Calculated properties

We ran PBE0@PBE on a (100) slab of tetragonal ordered Ga0.5Al0.5N (P-4m2) (14.1 Å film) and found that its EA is 2.9 eV. When a thin (100)-oriented layer of ordered Zr0.5Ti0.5O2 (about 8 Å thick, with S for the outermost O) is calculated with PBE+U, the IP is 7.2 eV. When monoclinic Cd2Sn4S3Se3 (P2/m) is calculated with PBEsol, the cell parameter a is 7.066 Å, the b-axis lattice constant is 4.082 Å, the unit-cell edge length c is 9.853 Å, the mass density is 6.035 g/cm3, the average nearest-neighbor distance is 2.825 Å and the conventional unit-cell parameter β is 90.04 °. When a thin (11-20)-oriented layer of LaLuO3 (about 8 Å thick (on the ordered crystal's own axes), with Y for the outermost La) is calculated with vdW-DF-cx, the EA is 2.1 eV. When the (11-20) surface of In3Al2P4As (R3m) (8.1 Å film) is calculated with LDA, the average nearest-neighbor distance is 2.412 Å, the extent of the slab's atomic coordinates along the surface normal is 7.125 Å and the minimum atomic pair distance r_min is 2.317 Å. We ran PBE on orthorhombic Li4Ca4SbPAs2 (Fmm2) and found that its ΔHf is -0.9 eV/atom. When a sheet of SnPtS4 (C2/m) (1 layer) is calculated with HSE06@PBE, the calculated Eg (direct) is 2.567 eV. When a neutral Sb-on-Al antisite (next to 1 As and 3 Sb) in Al2AsSb (P3m1) (36-atom cell) is calculated with PBEsol (remark: doubtful), the M_tot per cell is 0.226 Bohr magnetons and the largest on-site spin moment is 0.024 Bohr magnetons. We ran PBE+D3(BJ) on a nanosheet of trigonal HfSTe (P3m1) (4 layers) and found that its cleavage energy is 0.5 J m⁻². We ran r2SCAN+D3(BJ) on monoclinic Sb6Se2Te7 (C2/m) and found that its calculated Eg (direct) is 0.338 eV. We ran PET-OMAD-S (machine-learned potential) on tetragonal TiPd2Zn (P4/mmm) and found that its average volume per atom is 15 Å³ per atom. When the (10-10) surface of wurtzite AlN (P63mc) (8.1 Å film) is calculated with PBE, the IP is 5.6 eV. When AlN (P63mc) is measured, the ionisation energy is 9.5 eV (air-exposed epitaxial film, unchanged after sputter and anneal, synchrotron ARUPS). We ran SevenNet-0+D3(BJ) (machine-learned potential) on SnGeSi6O16 (C2/m) and found that its bulk modulus B is 269 GPa. When a sheet of MoS2 (under +1.2% of biaxial strain in its plane) is calculated with PBEsol, the EA is 4.4 eV. When monoclinic MgCd3ZnTe5 (Cm) is calculated with HSE06@PBE, the calculated largest gap near EF is 1.932 eV and the calculated E_gap (HOMO-LUMO) is 1.932 eV. When a (110) slab of tetragonal YScN2 (P4/mmm) (14.2 Å film) is calculated with revPBE (remark: doubtful: it includes the strain energy of another functional's geometry), the surface formation energy is 0.8 J m⁻².